Calculations on Ni2IO6 (space group C2) with r2SCAN+U yield a shear modulus μ of 71 GPa and an E-modulus of 183 GPa.

With r²SCAN, we obtain for La5AlTe4 (space group I4/m, #87) a shear modulus μ of 28 GPa and an E-modulus of 72 GPa.

Calculations on Zr4NiZn (space group P4/mmm, #123) with r²SCAN yield a shear modulus μ of 46 GPa and an E-modulus of 122 GPa.

With r²SCAN, we obtain for cubic boron arsenide (space group F-43m, #216) a shear modulus μ of 137 GPa and an E-modulus of 310 GPa. When it is measured, the shear modulus is 128 GPa (zincblende, single crystal, averaged) and the Young's modulus is 388 GPa (cubic, single crystal).